Calculated properties

Crystal  Symmetry  System  Method  Remark  Result
amorphous HfAl2O5  -  one Ne atom  transition-state theory on r²SCAN on r²SCAN+rVV10 geometries  not checked against measurements; a learned potential made the glass; uncertain by an order of magnitude or more; a real film may be far more permeable; in some cells the top is approximate, as no saddle converged, or what the saddle joins is unconfirmed, or the barrier is only a lower bound for its path  median log10 gas permeability over 5 cells (mol·m⁻¹·s⁻¹·Pa⁻¹, dilute limit, 25 °C) -65.2; median log10 gas permeability over 5 cells (mol·m⁻¹·s⁻¹·Pa⁻¹, dilute limit, 200 °C) -46.3; median log10 gas permeability over 5 cells (mol·m⁻¹·s⁻¹·Pa⁻¹, dilute limit, 400 °C) -36.8
the reaction MoH2Cp2* → MoH2(cyclo[CCHCHCHCH])(Cp)* + H* on Mo(321)  -  -  harmonic transition-state theory on optB88-vdW//rev-vdW-DF2  the same calculation in rev-vdW-DF2 missed its lab check on barriers; an adsorbate's ring lies on the surface, and has nearly left its metal; it probably has a faster way to split  log10 of the forward rate coefficient in s⁻¹ at 200 °C 7.5; log10 of the forward rate coefficient in s⁻¹ at 300 °C 8.3; log10 of the forward rate coefficient in s⁻¹ at 400 °C 8.8; log10 k<sub>b</sub> (s⁻¹ per site, unit coverages) at 300 °C -3.6
C on Si's site near the interface of SiO2 on the polar faces of 4H-SiC  -  1.3 Å into the amorphous SiO2 from interface 1, the Si face, (0001), of 4H-SiC against SiO2, at a site bonded to 4 O, Fermi level at the VBM of 4H-SiC, against graphite and Si  r2SCAN  one site in one model; not checked against measurements  E<sub>f</sub> (q = 0) 6.37 eV
Al(dmap)(CH<sub>3</sub>)<sub>2</sub>* → Al(CH<sub>3</sub>)<sub>2</sub>* + dmap* step on the aluminum-terminated NiAl(100) surface  -  dmap: 1-dimethylamino-2-propoxide  RPBE//rev-vdW-DF2  this method puts whole depositions too far uphill  reaction energy with each species adsorbed separately -0.37 eV
monoclinic HfO<sub>2</sub>  -  V<sub>O</sub>-Nb<sub>Hf</sub> complex, charge 0, spin 1/2, on the O site with 4 Hf at a mean 2.20 Å, about C1 symmetry, nucleus: Hf with 6 O at 2.06 to 2.19 Å, 3.35 Å from the atom with the most spin  r²SCAN on HSE06 geometries  -  Voronoi spin population of the atom -0.003 electrons
a regular Al atom (as a self-trapping site) near the interface of amorphous Al2O3 on amorphous InGa3Zn2O8  -  1.8 Å into the amorphous Al2O3 from interface 1, at a site bonded to 4 O, Fermi level at the VBM of amorphous InGa3Zn2O8  HSE06  one site in one model; not checked against measurements  E<sub>f</sub>(q = 0) relative to the neutral as-built site 0.00 eV
beta-Ga2O3  C2/m  Zn on Ga's site next to a vacancy of O, charge 0, spin 1/2, on the O site with 3 Ga at a mean 1.91 Å and the Ga site with 6 O at a mean 2.00 Å, about C1 symmetry, nucleus: Ga with 5 O at 1.91 to 1.98 Å, 3.51 Å from the atom with the most spin  PBEsol on HSE06 geometries  this charge is never the stable one; the isotropic part lacks core polarization  isotropic hf interaction constant a of ⁶⁹Ga 129 MHz; dipolar hyperfine coupling T(⁶⁹Ga) (A∥ = A<sub>iso</sub> + 2T) 6.17 MHz
amorphous multicomponent oxide with In, Ga and Zn cations in a mole ratio of 1:3:6  -  Zn atom (bonded to 4 O; 3.54 Å from the defect) at an O vacancy holding one H (charge -1; as H on metal; the missing O was bonded to 1 In, 1 Ga and 2 Zn; nearest metals Zn at 1.9 Å, Zn at 2.0 Å, Ga at 2.0 Å, In at 2.2 Å and Zn at 2.8 Å)  r2SCAN  such values missed their lab check; a learned potential made the glass; it may ionize in a larger cell; metals trap two of the electrons, and in HSE06 such forms are almost never as stable as charge +1  ⁶⁷Zn quadrupolar coupling constant C_Q 12.3 MHz; asymmetry η<sub>Q</sub> of the quadrupole coupling tensor 0.67
hydroxylated monoclinic ZrO<sub>2</sub> (-111) facet with 4.5 μ-OH groups per nm²  -  C atom (bonded to 2 F and C, and to O of the surface) of intact adsorbed hexafluorobutadiene, coverage = 0.75/nm2  PBEsol ΔSCF on r²SCAN+rVV10 geometries  its lab check passed, but had no case like this  C 1s core ionization energy (relative to the vacuum level of the surface with no adsorbate, calibrated using one experimental peak) 295.34 eV
β-Si<sub>3</sub>N<sub>4</sub>(10-10) termination carrying 4.5 NH<sub>2</sub> + 4.5 NH per nm²  -  In atom (bonded to 3 C, and to N of the surface) of intact adsorbed InMe3, coverage = 0.76/nm2  r²SCAN on r²SCAN+rVV10 geometries  -  Bader charge on In in the ground state 1.26 e; final-state partial charge on In from Bader analysis, including the charge of the core hole 1.61 e; core-hole-induced increase in the adsorbate's Bader electron count (overestimates CT) 0.15
hydroxylated α-Al2O3(0001), with 5.1 terminal OH and 5.1 bridging OH per nm²  -  Si atom (in C4H13N2Si; bonded to H and 2 N, and to O of the surface) of the adsorbed product of the step O-H* + SiH(NMe2)3 → O-SiH(NMe2)2* + HNMe2, coverage 0.73 per nm²  HSE06 ΔSCF on r²SCAN+rVV10 geometries  its lab check passed, but had no case like this; the product may have lower forms  Si 2p3/2 core ionization energy (relative to the vacuum level of the surface with no adsorbate, calibrated using one experimental peak) 106.63 eV
bixbyite In<sub>2</sub>O<sub>3</sub>  No. 206  S<sub>O</sub> defect, defect charge +2, C1 point symmetry  HSE06 at r²SCAN's lattice  -  d(S–O) at the defect 1.656 Å
Pbcn-phase HfO<sub>2</sub> with Y substituting 6.25% of the cations, compensated by O vacancies at 1.56% of O sites  -  lattice-matched to the polar phase's (001) plane under -3% biaxial strain, own minimum-energy orientation, cation disorder from a single Hf<sub>30</sub>Y<sub>2</sub>O<sub>63</sub> SQS  PBEsol  not checked against measurements  calculated band gap E<sub>g</sub> (counting any defect levels) 3.5 eV
ZnO(0001) (wurtzite, hydroxylated, 5.6 bridging OH/nm²)  -  surface Zn atom (bonded to 4 O; 1.3 Å below the adsorbate-free surface's top heavy atom; Zn-O 1.93 to 2.02 Å) beside reacted SiH4 (split into SiH3 (on O) and H (on Zn)), coverage = 0.92/nm2  HSE06 ΔSCF on r²SCAN+rVV10 geometries  its lab check passed, but had no case like this; the slab has an unscreened polarization field; the slab's own field lowers the top's lines by roughly 0.2 eV against the substrate's; other products may be lower  Zn 2p3/2 core-level shift with respect to the substrate line 0.04 eV
amorphous multicomponent oxide with In, Ga and Zn cations in a mole ratio of 2:3:1  -  H atom (neighbours Ga at 1.68 Å (which has 4 O), In at 2.00 Å (5 O); nearest O at 2.42 and 2.44 Å) at an O vacancy with one H 5.5 Å away (charge +1; as H on metal; the missing O was bonded to 1 In and 2 Ga; the metals nearest to the vacant site are Ga at 1.8 Å, Ga at 2.1 Å, In at 2.3 Å, Ga at 2.8 Å and Ga at 3.3 Å)  LAK on r²SCAN geometries  such values missed their lab check, which had only other elements; a learned potential made the glass  ²H quadrupole coupling constant C_Q 0.053 MHz; asymmetry η<sub>Q</sub> of the quadrupole coupling tensor 0.68
wurtzite AlN with 4.17% Be and 4.17% Si on the cation sublattice  -  stress-free, single Al<sub>44</sub>Be<sub>2</sub>Si<sub>2</sub>N<sub>48</sub> special quasirandom structure, collective polarization reversal through the hexagonal-BN-like intermediate  r²SCAN+rVV10  -  mean anion displacement between the two polarization states, relative to the cations 1.172 Å; anion effective charge Z<sub>eff</sub> averaged over its displacement -2.97 e
amorphous InGaZnO4 of low density (5.24 g/cm³)  -  O atom (bonded to 2 In and 1 Ga; 3.97 Å from the defect) at an O vacancy holding two H (charge 0; as two H on metals; the missing O was bonded to 1 In, 1 Ga and 1 Zn; nearest metals Ga at 1.7 Å, Zn at 2.0 Å, In at 2.6 Å, Zn at 3.0 Å and In at 3.6 Å)  HSE06 on r²SCAN geometries  such values missed their lab check; a learned potential made the glass; includes a lasting rearrangement of the glass  ¹⁷O NMR quadrupolar coupling parameter C_Q 6.28 MHz
bond scission of adsorbed CHCHO that gives CHCO* and H* on rhodium (100)  -  -  harmonic transition-state theory on optB88-vdW//rev-vdW-DF2  the same calculation in rev-vdW-DF2 missed its lab check on barriers  log10 of the forward rate coefficient in s⁻¹ at 200 °C 7.0; log10 of the forward rate coefficient in s⁻¹ at 300 °C 8.1; log10 of the forward rate coefficient in s⁻¹ at 400 °C 8.9; log10 k<sub>b</sub> (s⁻¹ per site, unit coverages) at 300 °C 5.0
H-covered Ge(111) with one adatom bound to each topmost Ge  -  etch step (*Ge)SiCl3 + H2O(g) → *GeH + SiCl3(OH)(g) (H2O breaking the last Si-Ge back bond), in-plane cell area of 1.25 nm²  HSE06-D3(BJ)//r²SCAN+rVV10 with a ωB97M-V cluster correction  r2SCAN+rVV10 missed its lab check on barriers  E(TS) − E(adsorbed reactants) 1.77 eV; TS energy relative to isolated reactants 1.59 eV; reverse barrier height measured from the adsorbed product state 2.33 eV; overall energy barrier (largest increase from any state to a subsequent one, including desorption) 1.77 eV
TaH(NH3)Cp2 adsorbed on N-terminated ε-TaN(10-11)  -  -  rev-vdW-DF2  an adsorbate's ring lies on the surface, and has nearly left its metal  r<sub>max</sub>(Ta–H), adsorbate-internal bonds 2.02 Å; carbon–hydrogen bond length in the adsorbate 1.15 Å; tantalum–nitrogen bond length in the adsorbate 2.31 Å
bare Cu2O(111)  -  reaction TiCl4 → TiCl3* + Cl* (dissociative adsorption), 1.24 nm² cell  HSE06-D3(BJ)//r²SCAN+rVV10  its electronic state is in doubt; other bonds change too  calculated E<sub>gap</sub> (thin slab, incl. surface states, TS) 0.85 eV
gaseous TeH(NHtBu)  -  name: (tert-butylamido)hydridotellurium  ωB97M-V//ωB97X-D3(BJ)  -  Te 5p character of the excess-electron orbital in the fragmented anion 97 %; rms radius of the added electron's orbital after fragmentation of the anion 1.8 Å
gaseous Ge(CF3)  -  name: (trifluoromethyl)germanium  binary-encounter-Bethe (BEB) theory on Hartree-Fock orbitals with an ωB97M-V threshold  this method missed its lab check  peak electron-impact TICS 7.45 Å²
Pca2₁ ZrO<sub>2</sub> with Mg on 6.25% and W on 6.25% of the cation sites  -  zero external stress, one special quasi-random Zr<sub>28</sub>Mg<sub>2</sub>W<sub>2</sub>O<sub>64</sub> cell, domain-wall-free switching with interchange of the spacer and polar layers  PBEsol  not checked against measurements  energy of the switched state relative to the initial state, with the dopant sites unchanged 4.2 meV per formula unit; half the switched polarization along c 53.2 μC/cm2